Calculations on tetragonal Mg2 Pd5 Y1 (I4/mmm) with DFT-r2SCAN yield an ε2 at 3 eV excluding the intraband (Drude) term of 13 and an ε2 at 5 eV excluding the intraband (Drude) term of 6.0.
Calculations on tetragonal Ge1 Ru2 Ta1 (I4/mmm) with DFT-r2SCAN yield an E_form of -0.4 eV atom⁻¹.
Calculations on orthorhombic Cu2 O5 Sr2 (Pbam) with DFT-r2SCAN yield a reflection dip wavelength λ_dip of 660 nm and a reflectance at the local minimum of the reflection spectrum of 40 %.
Calculations on triclinic Br8 Mn1 Rb1 Sn2 (P-1) with r²SCAN+U+rVV10 yield a magnetic moment of 0.0 μ_B/atom.